DFT results

According to ωB97M-V/SMD//B3LYP-D4 with no outer waters, [Ni(H3SiO4)(H2O)5]⁺ in aqueous solution (octahedral, triplet, ligand bound by 1 O, protonated at O ×3; ligand, in any protonation state: silicate) has a HOMO level of -10.154 eV, an orbital energy of the possibly diffuse LUMO of 0.404 eV, a gas-to-solution transfer energy (continuum solvent model) of -352.5 kJ mol⁻¹ and a dipole moment relative to the centre of mass of 12.05 D. According to scalar-relativistic PBE0, a free pair of neutral nitrogen and platinum atoms (lowest electronic state found, relative to the separate atoms) (remark: not checked against measurements) has an interaction energy at a separation of 0.5 Å of 831.7 eV, an interaction energy at a separation of 0.6 Å of 456.8 eV and an interaction energy at a separation of 0.7 Å of 252.3 eV. According to LDA, wurtzite AlN with Mg on 4.17% of the cation sites and Zr on 4.17% of the cation sites (stress-free, one quasi-random Al44Mg2Zr2N48 cell) has a c-axis longitudinal acoustic velocity with piezoelectric stiffening of 10.27 km s⁻¹. According to r2SCAN on r2SCAN+rVV10 geometries, a C atom (in C3H9Si; bonded to 3 H and Si, and to Mo of the surface; one of 2 alike) of the adsorbed product of the step SiHMe3 → SiMe3* + H* on bare Mo(110) (coverage 0.89 per nm²) (remark: the product may have lower forms) has a Bader effective charge of carbon in the ground state of -0.69 e, a net Bader charge of the core-ionized carbon atom, core-hole charge included of -1.39 e, a change in adsorbate Bader electron population from the ground state to the core-hole state (overestimates electron transfer) of 0.57 and a spread of initial-state C 1s binding-energy shifts over like sites (maximum minus minimum) of 0.07 eV. At the r2SCAN ΔSCF on r2SCAN+rVV10 geometries level, an O atom (in CO; bonded to C) of reacted CO (inserted into a surface Si-Si bond) on F–Si(100)(2×1) with one Si–F bond per dimer atom (coverage 0.85 per nm²) (remark: other products may be lower; less sure, as electrons probably drifted into a level that the hole pulls down) shows an O 1s binding energy (referenced to the vacuum level of the adsorbate-free surface, calibrated to one measured line) of 536.98 eV. According to HSE06, a substitutional gold impurity (AuGe) in Ge (net spin 0 μB at charge +1 and 1 μB at charge 0) (remark: the spin is unsure) has a transition level ε(+/0) measured from the VBM of 0.08 eV and a transition level ε(+/0) measured down from the CBM of 0.71 eV. Experiment gives Ge (Fd-3m) a defect level above the valence band of 0.05 eV (for Au, donor) and a defect level below the conduction band of 0.62 eV (for Au, 300 K, donor). According to B2GP-PLYP-D3(BJ)//ωB97X-D3(BJ), the gas-phase dissociative ionization e⁻ + MoCl(OMe) → Mo(OMe) + Cl⁺ + 2 e⁻ (remark: not checked against measurements) has a thermodynamic energy threshold E_thr at 0 K of 17.25 eV. According to rev-vdW-DF2 on r2SCAN+rVV10 geometries, a lone Cl atom on a single substrate-free layer of pristine 2D h-BN (at the transition state for passing through) (remark: bonds of the sheet break open) has a total magnetization of 1 μB. According to transition-state theory on r2SCAN+rVV10, the reaction [C5H6O2]H* + HfCpCl3 → [C5H6O2]Hf(C5H5)Cl2* + HCl (HfCpCl3 = trichloro(cyclopentadienyl)hafnium) at a full inhibitor layer of acetylacetone (enol) (bound by Hacac → C5H7O2* + ½ H2; 2.5 per nm²) on clean (0001) surface of ruthenium (1.57 nm² cell, gas at 10 Pa) (remark: not checked against measurements; from a constrained structure, not a true saddle; the products lie above the transition state; with estimated vibrations) has a log10 of the frequency factor for reaction of the adsorbed molecule in s⁻¹ at 250 °C of 12.0 and a lg(k/s⁻¹) for the reaction starting from the adsorbed state, 250 °C of 8.3. According to ωB97X-D3(BJ), gaseous SnCl (name: tin monochloride) has a Sn–Cl distance of 2.356 Å. At the r2SCAN level, monoclinic P21/c HfO2 with 3.12% cation-site Mg doping and 1.56% of O sites vacant for charge compensation (clamped to the polar phase's (001) plane at +3% biaxial strain, in its own lowest orientation, one quasi-random Hf31MgO63 cell) (remark: not checked against measurements) shows a short lattice constant of the pseudocubic cell of 5.091 Å, a pseudocubic lattice parameter b_pc, with a_pc ≤ b_pc ≤ c_pc of 5.178 Å and a longest edge of the pseudocubic cell of 5.396 Å. According to HSE06 + a hydrogenic model with r2SCAN's band mass, a substitutional phosphorus impurity (PTe) in trigonal Te (remark: an unsure finite-size correction; spin-orbit coupling matters here, and is left out; this method missed its lab check) has a transition level ε(0/-) measured from the VBM of 0.00 eV and a transition level ε(0/-) measured down from the CBM of 0.72 eV. At the r2SCAN+rVV10 level, Sn/W(110) (single adatom) (unreacted with the surface) (remark: this method missed its lab check) shows an E_bind vs. free atom (> 0 if bound) of 4.69 eV. According to HSE06 on r2SCAN geometries, an O atom (bonded to 1 In, 1 Ga and 2 Zn at 1.97 to 2.12 Å) in In-Ga-Zn oxide (amorphous, 2:1:2 metal atomic ratio) (defect-free, quenched sample 4) (remark: such values missed their lab check; a learned potential made the glass) has a NQCC C_Q for ¹⁷O of 2.27 MHz. At the r2SCAN+rVV10 level, the reaction N-H* + HfCl4 → N-HfCl3* + HCl at a full inhibitor layer of benzenethiol (bound by PhSH + NH2* → C6H5S* + NH3; 3.4 per nm²) on a-Si3N4 with 4.3 NH2/nm² and 4.3 NH/nm² (1.16 nm² cell) (remark: one patch of a glass that a learned potential made; the slab has a lower form) shows a reacting Hf-N distance at the transition state of 2.06 Å, a reacting N-H distance at the transition state (shorter of two) of 1.49 Å, a reacting N-H distance at the transition state (longer of two) of 3.51 Å, a reacting Hf-Cl distance at the transition state of 3.90 Å and a reacting H-Cl distance at the transition state of 1.43 Å. According to r2SCAN on r2SCAN+rVV10 geometries, a Si atom (in H7NSi3; bonded to 2 H and N, and to Ni of the surface) of reacted trisilylamine (split into H7NSi3 (on Ni and Si), H (on Si) and H (on Ni)) on clean NiSi(010) (Pnma setting, b the shortest axis) (coverage 0.89 per nm²) (remark: the thin slab distorts; the surface is metastable, as it has a lower form; other products may be lower) has a Bader effective charge of silicon in the ground state of 2.22 e, a net Bader charge of the core-ionized silicon atom, core-hole charge included of 1.37 e and a change in adsorbate Bader electron population from the ground state to the core-hole state (overestimates electron transfer) of 1.15. At the r2SCAN-D4//ωB97X-D3(BJ) level, gaseous IrHF (name: fluorohydridoiridium) (remark: a ground state's spin is unsure) shows a ΔE_elec (quartet − doublet) of 0.10 eV. According to optB88-vdW//r2SCAN+rVV10, the reaction O-H* + Ru(PhEt)(Et-chd) → O-Ru(PhEt)(Et-chd·H)* (Ru(PhEt)(Et-chd) = (1-ethyl-1,4-cyclohexadiene)(ethylbenzene)ruthenium) on a-Al2O3 slab with 7.2 surface OH per nm² (1.11 nm² cell) (remark: r2SCAN+rVV10 missed its lab check on barriers; a lower path may exist; crowded by its periodic images; one patch of a glass that a learned potential made; the slab has a lower form) has an activation energy from the adsorbed state of 1.46 eV and a TS energy relative to separated reactants of 0.03 eV. At the B3LYP-D4/C-PCM level, the aqueous cleavage of the Ge-O bond of Ge(GeH3)3-OH (a cluster model of germanium) by HF2⁻ (3 further explicit waters, etchant at 1 mol/L, associative path) (remark: this method missed its lab check) shows a free-energy increase ΔG at 25 °C between the two states identified by ωB97M-V as setting the barrier of 56.3 kJ mol⁻¹. At the r2SCAN level, Mg/Ti co-substituted wurtzite AlN with cation-site fractions of 16.7% Mg and 16.7% Ti ((0001) film at +1% biaxial strain, one quasi-random Al32Mg8Ti8N48 cell, single domain) (remark: not checked against measurements) shows a piezoelectric tensor element e33 of 2.14 C/m2, a piezoelectric tensor element e31 of -0.51 C/m2, a piezoelectric tensor element e15 of -0.15 C/m2 and an e31,f of -1.60 C/m2. At the RPBE//r2SCAN+rVV10 level, the etch step *Hf + *OH + HI(g) → *Hf-I + H2O(g) (HI turning OH into H2O) on hydroxylated monoclinic HfO2(-111), with 2.3 terminal OH, 2.3 bridging OH and 2.3 H2O per nm² (1.31 nm² cell) (remark: not checked against measurements) shows a ΔE (separated reactants → separated products) of -0.48 eV, an energy of the adsorbed products relative to the separated reactants, before desorption of -0.85 eV and a product desorption energy of 0.36 eV. At the ωB97M-V/SMD//B3LYP-D4 level, TS3 for Ge–Si bond cleavage in Ge(SiH3)2F-SiH3 (SiGe cluster model) by aqueous OH⁻ (3 further explicit waters, etchant at 1 mol/L, associative path; at this point: H transfer) shows an IAO-derived charge of the germanium center of 0.87 e and a q_IAO(leaving Si) of -0.02 e. At the r2SCAN with spin–orbit coupling + Boltzmann transport with a constant relaxation time level, monoclinic La7Os4C9 (C2/m) (r2SCAN structure, axes b < c < a) (remark: the same calculation in r2SCAN missed its lab check on Hall coefficients for a constant mean free path) shows an ordinary Hall coefficient R_0 in the weak-field limit at 295 K, averaged over directions (negative for electron-like carriers) of 8.82 ×10⁻¹⁰ m³/C. According to ωB97M-V//ωB97X-D3(BJ), the gas-phase DEA channel SiF4(thf) + e⁻ → SiF3(thf)⁻ (weakly bound fragment complex) + F (thf: tetrahydrofuran) (remark: not checked against measurements) has a thermodynamic energy threshold E_thr at 0 K of 4.39 eV. According to CCSD(T)//PBE0-D3(BJ), the gas-phase reaction VBr4 + NH3 → VBr3(NH2) + HBr (remark: not checked against measurements) has an enthalpy of reaction at 298 K of 30.9 kJ mol⁻¹. According to PBEsol (partly with r2SCAN force constants) + T-matrix and Boltzmann transport, V on Ga's site in ZnInGaO4 (R3m) (ordered model, charge +2, no free-carrier scattering, 1e20 defects/cm³, averaged over directions) (remark: the same calculation in r2SCAN missed its lab check on dopants that give free carriers; the real, disordered material conducts heat much less well) has a κ_L (300 K, defect mass perturbation only) of 23.1 W/(m K). At the B2GP-PLYP-D3(BJ)//ωB97X-D3(BJ) level, the Ga(NH2) + Cl channel of gas-phase GaCl(NH2) dissociation (remark: not checked against measurements) shows a bond dissociation energy (BDE) at 0 K of 2.43 eV. According to rev-vdW-DF2, Bi on S's site in free-standing monolayer 2H-WS2 (remark: a lower bound, as the guest's own compounds aren't counted; not checked against measurements) has an uncharged-defect formation energy (W-rich, μ_Bi from solid Bi) of 1.66 eV and an uncharged-defect formation energy (S-rich, μ_Bi from solid Bi) of 2.91 eV. According to r2SCAN+rVV10, an O vacancy near the interface of amorphous HfO2 on monolayer WSe2 (2.0 Å into the amorphous HfO2 from interface 2, at a site bonded to 3 Hf) (remark: one site in one model; one charge is only metastable; a lower structure may be missing; the same calculation in HSE06 missed its lab check) has a CTL (+2/+1) referenced to the VBM of single-layer WSe2 of 1.48 eV. According to LAK, V_O in TiN(001)/a-ZrO2/TiN(001) with 5.2×10¹⁴ cm⁻² extra O (7.3 Å from the electrode's outer plane at interface 2, in the amorphous ZrO2, at a site bonded to 3 Zr, 8.6×10¹³ per cm²) (remark: one site in one model; the defect moves or rebonds away from this site; includes another atom's leaving its site; only metastable here) has a charge state of the defect when the electrode sets the Fermi level of 2 e and a change in the electrode's Bader electron count caused by the defect of 0.70. At the r2SCAN+rVV10 level, Ir_6/TiO2(110) (rutile, clean surface) (lowest form found, unreacted with the surface) (remark: this method missed its lab check; depends on the slab's thickness) shows a −E_form per atom of the adsorbed cluster, relative to isolated adatoms (positive = stable) of 2.43 eV, a dissociation energy for loss of one atom as an isolated adatom of 2.98 eV, an E_form per atom (vs. bulk metal) of 2.48 eV, a mean adsorption energy per atom relative to free atoms (positive = exothermic) of 5.10 eV, an energy to split into supported clusters of 4 and 2 atoms of 3.28 eV and an energy to split into supported clusters of 3 and 3 atoms of 3.90 eV. At the scalar-relativistic r2SCAN level, a free pair of neutral fluorine and vanadium atoms (lowest electronic state found, positive if the V end is positive) shows a permanent dipole moment (PDM) at R = 0.125 Å of -1.02 D, a permanent dipole moment (PDM) at R = 0.15 Å of -0.97 D, a permanent dipole moment (PDM) at R = 0.2 Å of -1.50 D, a permanent dipole moment (PDM) at R = 0.25 Å of 1.72 D, a permanent dipole moment (PDM) at R = 0.3 Å of 2.14 D and a permanent dipole moment (PDM) at R = 0.35 Å of 2.09 D.